formula  symmetry  system  method  remark  surface energy γ [J m⁻²]
(1 1 0)-oriented Pt$_{3}$Zr$_{2}$Si$_{4}$ surface  Cmce, no. 64  5.1 Å thick film  HSE  doubtful: it includes the strain energy of another functional's geometry  1.58
(0 0 1)-oriented Bi$_{2}$GaIn$_{6}$ surface  C2/m, no. 12  7.9 Å thick film  HISS  doubtful: it includes the strain energy of another functional's geometry  0.31
(1 0 0)-oriented In$_{4}$TlI$_{5}$ surface  Immm, no. 71  9.6 Å thick film  HSE  -  0.09
(1 1 0)-oriented CoLiNa$_{2}$H$_{6}$ surface  Fm-3m, no. 225  9.9 Å thick film  r²SCAN  -  0.69
TiVC2  P63/mmc  (11-20) surface, 7.4 Å film  r²SCAN  doubtful: the cells may be in different spin or electronic states, so their differences needn't come from the stated change  3.14
Rh4Cu  I4/m  (110) surface, 8.4 Å film  HISS  doubtful: it includes the strain energy of another functional's geometry  2.58
(10-10)-oriented ZnCuY surface  P-62m, no. 189  18.3 Å thick film  vdW-DF2  doubtful: it includes the strain energy of another functional's geometry  1.16
NbRu3Ge2  P4/mmm  (101) surface, 5.7 Å film  r²SCAN  -  1.99